DFT results

compound	space group	method	result
C16H16N4O4	P-1, triclinic	r2SCAN+rVV10	gap slope with pressure 25.2 meV/GPa; computed gap slope with log volume -0.42 eV; computed least direct gap slope with log volume -0.42 eV; hydrostatic bulk modulus 16.6 GPa
SrMnFeP2	I-4m2, tetragonal	r2SCAN	interband ε2 (0.5 eV) 9.9; interband ε2 (0.75 eV) 12; interband ε2 (1 eV) 13; interband ε2 (1.25 eV) 9.8; interband ε2 (1.5 eV) 12; interband ε2 (2 eV) 14
Y6InS4	Cmcm	r2SCAN	electrons per atom (filled shells, S 3p) 4.6; band centre from the Fermi level (filled shells, S 3p) -5.42 eV
Ba2Mg5In3	P-4m2	r2SCAN	resistivity times mean free path along worst axis 35.0 ×10⁻¹⁶ Ω m²
Ti5S8	Pm, monoclinic	r2SCAN+rVV10	mean Bader charge (Ti) 1.73 e; mean Bader charge (S) -1.08 e
ZrMnAl5	P4/mmm, tetragonal	r2SCAN	shear modulus 68.4 GPa; Young's modulus 167 GPa; Poisson ratio 0.22; density 3.98 g/cm³; hydrostatic bulk modulus 99.5 GPa; universal anisotropy index 0.41
LaCuZnP2	P3m1, trigonal	r2SCAN shifted to the HSE06 gap	computed onset above band gap 0.88 eV; onset of direct absorption at 10 per μm 1.62 eV; direct absorption at 589 nm 41 per μm; efficiency of an ideal solar cell 0.5 μm thick by direct absorption 6.7 %
La2TmInO6	P21/c, monoclinic	r2SCAN	electron mass (along b) 0.58 m_e; electron mass (at 9° from the normal to the bc plane) 0.61 m_e; electron mass (at 9° from c) 0.63 m_e